Simulation summary

Within CCSD(T) with measured sublimation enthalpies, the reaction Mo(N(CH3)2)4(g) + 8 HCOOH(g) → Mo(s) + 16 CO(g) + 20 H2(g) + 2 N2(g) is found to have a ΔH_r at 298 K of 11.37 eV. Within PW6B95-D3(BJ)//ωB97X-D3(BJ), the gas-phase insertion TaF5 + SiH2 → Ta(SiH2F)F4 (remark: the same calculation in ωB97M-V missed its lab check on transition metals' reaction enthalpies) is found to have a ΔH of reaction at 298 K of -179.2 kJ mol⁻¹. Within transition-state theory on rev-vdW-DF2//r2SCAN+rVV10, RuO4 adsorbed on amorphous MoO3 surface bearing 4.1 OH groups per square nanometer, a model of the native oxide on Mo metal (cell footprint 1.46 nm²) (remark: not checked against measurements; one patch of a glass that a learned potential made) is found to have a common logarithm of k_des in s⁻¹ for the molecularly adsorbed species leaving intact at 150 °C of 12.7. a random zinc-blende ZnSe0.5Te0.5 alloy was studied in r2SCAN, where its ⟨q_Bader(Zn)⟩ equals 0.72 e, its ⟨q_Bader(Se)⟩ equals -0.84 e and its ⟨q_Bader(Te)⟩ equals -0.61 e.